Simulation summary

Crystal & Space group & Functional & Result & lab value \\
\hline
YAgSiS4 & P21/m & r2SCAN shifted to the HSE06 gap & refractive index at long wavelengths 2.35; electronic permittivity 5.53; refractive index at 589 nm 2.46; birefringence at long wavelengths 0.111; birefringence at 589 nm 0.114; Abbe number 16 & - \\
trigonal RbAg2SbS4 & P3_221 & r2SCAN+rVV10 shifted to the HSE06 gap & refractive index at long wavelengths 2.41; electronic permittivity 5.79; refractive index at 589 nm 2.69; birefringence at long wavelengths 0.023; birefringence at 589 nm 0.052; onset of direct absorption at 1 per μm 1.90 eV & - \\
monoclinic HgUO2(TeO3)2 & C2/m & r2SCAN+rVV10 shifted to the HSE06 gap & refractive index at long wavelengths 2.03; electronic permittivity 4.14; refractive index at 589 nm 2.08; birefringence at long wavelengths 0.102; birefringence at 589 nm 0.101; Abbe number 29 & - \\
rhombohedral Li2ReCl6 & R-3 & r2SCAN+rVV10 shifted to the HSE06 gap & refractive index at long wavelengths 1.92; electronic permittivity 3.71; refractive index at 589 nm 1.98; birefringence at long wavelengths 0.032; birefringence at 589 nm 0.039; Abbe number 19 & - \\
trigonal Rb2HfAs2S6 & P-3 & r2SCAN+rVV10 shifted to the HSE06 gap & refractive index at long wavelengths 2.42; electronic permittivity 5.85; refractive index at 589 nm 2.67; birefringence at long wavelengths 0.355; birefringence at 589 nm 0.548; onset of direct absorption at 1 per μm 2.72 eV & - \\
monoclinic Sr2SnTe2S2 & P2_1/m & r2SCAN+rVV10 shifted to the HSE06 gap & refractive index at long wavelengths 2.66; electronic permittivity 7.09; refractive index at 589 nm 3.41; birefringence at long wavelengths 0.506; birefringence at 589 nm 1.977; onset of direct absorption at 1 per μm 1.63 eV & - \\
Ag3NSeO3 & R3c & r2SCAN shifted to the HSE06 gap & refractive index at long wavelengths 2.20; electronic permittivity 4.84; refractive index at 589 nm 2.34; birefringence at long wavelengths 0.021; birefringence at 589 nm 0.030; onset of direct absorption at 1 per μm 2.27 eV & - \\
Rb2Mg3GeAs4 & C222 & r2SCAN+rVV10 shifted to the HSE06 gap & refractive index at long wavelengths 2.73; electronic permittivity 7.43; refractive index at 589 nm 2.74; birefringence at long wavelengths 0.108; birefringence at 589 nm 0.272; onset of direct absorption at 1 per μm 1.53 eV & - \\
triclinic KMo2SbO8 & P-1 & r2SCAN shifted to the HSE06 gap & refractive index at long wavelengths 2.10; electronic permittivity 4.40; refractive index at 589 nm 2.18; birefringence at long wavelengths 0.198; birefringence at 589 nm 0.247; Abbe number 17 & - \\
orthorhombic Cs3CuBr5 & Ibam & r2SCAN+rVV10 shifted to the HSE06 gap & refractive index at long wavelengths 1.79; electronic permittivity 3.21; refractive index at 589 nm 1.65; birefringence at long wavelengths 0.040; birefringence at 589 nm 0.233; onset of direct absorption at 1 per μm 1.72 eV & - \\
rhombohedral Li6BiSb & R-3m & r2SCAN shifted to the HSE06 gap & refractive index at long wavelengths 3.12; electronic permittivity 9.72; refractive index at 589 nm 3.74; birefringence at long wavelengths 0.002; birefringence at 589 nm 0.028; onset of direct absorption at 1 per μm 2.21 eV & - \\
monoclinic Cs2RbAcCl6 & C2/m & r2SCAN+rVV10 shifted to the HSE06 gap & refractive index at long wavelengths 1.60; electronic permittivity 2.55; refractive index at 589 nm 1.62; birefringence at long wavelengths 0.011; birefringence at 589 nm 0.011; Abbe number 46 & - \\
orthorhombic CaLaCuTe3 & Cmcm & r2SCAN+rVV10 shifted to the HSE06 gap & refractive index at long wavelengths 2.89; electronic permittivity 8.35; refractive index at 589 nm 3.45; birefringence at long wavelengths 0.025; birefringence at 589 nm 0.207; onset of direct absorption at 1 per μm 1.83 eV & - \\
cubic gadolinia & - & r2SCAN shifted to the HSE06 gap & refractive index at long wavelengths 1.95; electronic permittivity 3.82; refractive index at 589 nm 1.99; Abbe number 41; onset of direct absorption at 1 per μm 5.36 eV; calculated onset above band gap 0.21 eV & refractive index = 1.977 (C, at 589 nm), electronic permittivity = 4.4 (square of refractive index) \\
triclinic Tl4Ta2Se11 & P-1 & r2SCAN+rVV10 shifted to the HSE06 gap & refractive index at long wavelengths 3.04; electronic permittivity 9.25; refractive index at 589 nm 3.84; birefringence at long wavelengths 0.156; birefringence at 589 nm 0.249; onset of direct absorption at 1 per μm 1.72 eV & - \\
monoclinic Cs(UO2)2(C2O4)2(OH)·H2O & P2_1/m & r2SCAN+U shifted to the HSE06 gap & refractive index at long wavelengths 1.66; electronic permittivity 2.74; refractive index at 589 nm 1.68; birefringence at long wavelengths 0.111; birefringence at 589 nm 0.125; Abbe number 34 & - \\